Calculated properties

formula	space group	case	functional	remark	result	measured
LaRhNiSi₂	P4/nmm, no. 129	(100) facet, film thickness 8.2 Å	DFT (PBEsol)	-	electronic density of states near the Fermi level (within about 0.2 eV) 0.676 states/eV per atom	-
BaReF₆	R-3m, no. 166	(11-20) facet, film thickness 3.7 Å	HISS	-	maximum atom-resolved spin moment 1.843 μB	-
Mn3N2	R-3c	-	DFT (PBEsol)	-	average volume per atom 8.7 A^3/atom	-
In2Ti2O7	C2/m	(110) surface, 10.4 Å film	r2SCAN meta-GGA	-	conduction band minimum below the vacuum level 3.97 eV	-
Ti2CoZn	P4/mmm	-	HSE06 hybrid DFT	-	electronic density of states near the Fermi level (within about 0.2 eV) 0.599 states/eV per atom; mean Fermi speed 3.669 10⁵ m/s	-
Co₃NiAs₃S₅	R3, no. 146	Zn_Co, on 1 of 6 sublattice sites	r2SCAN meta-GGA	-	electronic density of states near the Fermi level (within about 0.4 eV) 0.432 states/eV per atom	-
LaAgZn₂	Fm-3m, no. 225	(110) facet, film thickness 12.1 Å	r2SCAN meta-GGA	-	E_vac − EF 3.12 eV	-
AlB₂N₃	P6₃mc, no. 186	Si_Al, 25% Si-doped	r2SCAN0	doubtful	computed width of the largest electronic gap close to EF 2.143 eV	-
SrNiAs2	C2/c	Ge substituting for As (4-fold site), 1 in 16	HSE06 hybrid DFT	-	substitutional energy 0.52 eV	-
Y8Ag2Ga	-	(100) film, about 8 Å thick (on the ordered crystal's own axes), with Li for the outermost Ag	DFT-LDA	-	electronic density of states near the Fermi level (within about 0.2 eV) 1.358 states/eV per atom	-
Sc3Zn4Al2	C2/m	(001) surface, 14.5 Å film	DFT (PBEsol)	-	surface formation energy 1.30 J m-2	-
Mo₂SSe₂Te	-	sheet	HSE06 hybrid DFT	-	length of lattice vector a 3.304 angstrom; b lattice parameter 5.696 angstrom; geometric thickness (center to center of the outermost atoms) 3.565 angstrom	-
Ag₃BiTe₄	Pmn2₁, no. 31	-	DFT (PBEsol)	-	electronic density of states near the Fermi level (within about 0.4 eV) 0.593 states/eV per atom	-
CsCo₂P₂	I4/mmm, no. 139	-	SevenNet-0 (machine-learned potential)	-	ΔEf -0.63 eV/atom	-
ScO	P6₃/mmc, no. 194	Cl_O, on 1 of 18 sublattice sites	MS-B86bl	-	electronic density of states near the Fermi level (within about 0.4 eV) 0.335 states/eV per atom	-
rock-salt TaC	Fm-3m, no. 225	(001) facet, film thickness 4.4 Å	PET-OMAD-S (machine-learned potential)	-	surface formation energy 1.79 J m-2	TaC (phase not stated): mean surface energy = 1.29 J/m² (1373 K)
ScZr₅Zn₄	P4/mmm, no. 123	Hg_Zn (site 1 of 2), on 1 of 16 sublattice sites	r2SCAN+D3(BJ)	-	electronic density of states near the Fermi level (within about 0.4 eV) 0.738 states/eV per atom	-
Sc₂NS	P6₃/mmc, no. 194	-	PET-MAD-S 1.6 (machine-learned potential)	-	average volume per atom 14.2 A^3/atom	-
MgLa₂	Fmmm, no. 69	-	DFT (PBEsol)	-	average volume per atom 31.4 A^3/atom	-
TiPt₆Ga	P4/mmm, no. 123	Ga_Pt⁰ (next to 2 Ga, 8 Pt and 2 Ti), 32-atom cell, chemical potentials of the pure elements	rev-vdW-DF2	doubtful: it includes the strain energy of another functional's geometry	formation enthalpy -0.18 eV	-
Ti3PtO	I4/mcm	Zr substituting for Ti (15-fold site), 4.17% Zr	BEEF-vdW	-	electronic density of states near the Fermi level (within about 0.4 eV) 0.990 states/eV per atom	-
CuAgHfP₂	Cm, no. 8	-	HSE03	-	computed VBM–CBM gap 0.00 eV	-
InPS	P2₁/m, no. 11	-	MACE-MPA-0 (machine-learned potential)	-	average volume per atom 21.3 A^3/atom	-
Os₂AlInO₈	P-1, no. 2	-	DFT (PBEsol)	doubtful	average volume per atom 10.8 A^3/atom	-